grain-boundary Ag in fcc Cu (Σ27 symmetric tilt, (115) plane, [1-10] axis) (Γ = 1/1.00 atoms/nm²) was studied in RPBE (remark: only its sign in r2SCAN was checked against measurements), where its Rice-Wang ΔW_sep per solute, most favorable free-surface site on either side of the fracture (< 0 embrittling) equals -0.27 eV.
Ti-doped Cu(111)/bcc Ta(110) coincidence interface (Γ = 1/0.78 atoms/nm², 14:10 interface supercell, twisted by 10.2°, Ta lattice strained 3.1% and -2.7%) was studied in DFT-PBEsol (remark: the same calculation in r2SCAN missed its lab check; an idealized interface, with no sites tried inside the Ta; the conductor would break within itself first), where its Rice-Wang change in work of separation per solute atom, solute on the Cu fracture surface (negative if embrittling) equals 0.20 eV.
Within RPBE, chlorine segregated at the Mo(110)∥Ti(0001) coincidence interface (Γ = 1/1.05 atoms/nm², 15:14 interface supercell, twisted by 0.4°, Ti lattice strained 1.4% and -0.6%) (remark: the same calculation in r2SCAN missed its lab check; an idealized interface, with no sites tried inside the Ti; the partner has distorted; a lower, rearranged form isn't counted; the host has moments that may be an artifact) is found to have a Rice-Wang change in work of separation per solute atom, solute on the Mo fracture surface (negative if embrittling) of -4.29 eV.
Within DFT-r2SCAN, Fe impurity at the Sigma 3 (111) symmetric tilt boundary about [1-10] in bcc Mo (Γ = 1/0.69 atoms/nm²) (remark: only its sign was checked against measurements) is found to have a Rice-Wang ΔW_sep per solute, most favorable free-surface site on either side of the fracture (< 0 embrittling) of 0.21 eV and a solute-induced change in work of separation, with the solute at its most stable site on either fracture surface of 0.05 J/m^2.